First-principles data

With r2SCAN+rVV10, we obtain for GaMe3 adsorbed on chlorinated rutile TiO2(110), with 2.6 terminal Cl and 2.6 bridging Cl per nm² (associative (non-dissociative) adsorption at 0.87 nm⁻²) (remark: not checked against measurements; depends on the slab's thickness; at best metastable, as a reacted form is lower in r2SCAN+rVV10) an adsorption energy (negative if bound) of -0.91 eV.
Calculations on HI on a Si(100)-(2×1) slab whose dimers each hold one OH and one H, with all OH on the same side of the row (associative (non-dissociative) adsorption at 0.85 nm⁻²) with RPBE-D3//r2SCAN+rVV10 (remark: not checked against measurements; at best metastable, as a reacted form is lower in r2SCAN+rVV10) yield an adsorption energy (negative if bound) of -0.28 eV.